monoclinic HfO2 (space group P21/c, No. 14), W_Hf-V_O pair, on the O site with 4 Hf neighbours at a mean 2.20 Å, net spin 1 μB at charge +1 and 2 μB at charge 0 by DD-r2SCAN (remark: the host also self-traps holes; such values missed their lab check) => FWHM at 0 K of the luminescence from hole capture by a centre of charge 0 0.49 eV
wurtzite AlN (space group P63mc), Tc on Al's site, net spin 5 μB at charge -1 and 4 μB at charge -2 by HSE06 (remark: such values missed their lab check) => FWHM at 0 K of the luminescence from hole capture by a centre of charge -2 0.47 eV